Computed values

We ran r2SCAN+rVV10 on polar orthorhombic (Pca21) Hf0.5Zr0.5O2 with Al on 6.25% of the cation sites and compensating vacancies on 1.56% of the O sites (stress-free, one quasi-random Hf15Zr15Al2O63 cell) and found that its CN_eff(O) is 3.3 and its average bond length l<sub>av</sub> of O is 2.113 Å.

We ran r2SCAN+rVV10 on m-phase ZrO<sub>2</sub> (P21/c) containing gallium at 6.25% and vanadium at 6.25% of all cations (fully relaxed Zr<sub>28</sub>Ga<sub>2</sub>V<sub>2</sub>O<sub>64</sub> supercell, one special quasi-random structure) and found that its CN_eff(O) is 3.1 and its average bond length l<sub>av</sub> of O is 2.085 Å.